DFT results

When wurtzite gallium nitride in P6₃mc, #186 (biaxially strained by +2% in the (112̄0) plane) is calculated with HSE06, the computed E_g (direct) is 2.832 eV. In experiments on unstrained GaN (2H, P63mc), the band gap is 3.4 eV.
We ran PBEsol on monoclinic InBiO₂ in C2/m, #12 and found that its average distance from the O site to its 4 nearest neighbors is 2.251 Å.
We ran PBEsol on monoclinic yttrium oxyfluoride (YOF) in P2₁/c, #14 (remark: without LO-TO splitting) and found that its top zone-centre optical mode is 602 1/cm.
When cubic CdSc₃N in Pm3̄m, #221 is calculated with PET-OMat-S (machine-learned potential), the V/N is 18 Å^3/atom.
When rhombohedral CaBi₂ZrO₆ in R3, #146 (at 3 GPa) is calculated with MACE-MPA-0 (machine-learned potential), the V/N is 15 Å^3/atom.
When rhombohedral potassium dichloroiodate (KICl₂) in R3̄m, #166 (in the RbICl₂ lattice) is calculated with HSE06, the computed band gap is 3.3 eV.
When Hf2Nb2C3N in Pmmm is calculated with r2SCAN, the D_calc is 10.51 g/cc, the average nearest-neighbor distance is 2.233 Å, the cell parameter a is 3.227 Å, the cell parameter along the b axis is 4.495 Å, the cell parameter along the c axis is 6.458 Å and the average distance from the Nb site to its 6 nearest neighbors is 2.273 Å.
When NaInGa2S4 in I4/m is calculated with LDA, the electron effective mass is 0.37 mₑ.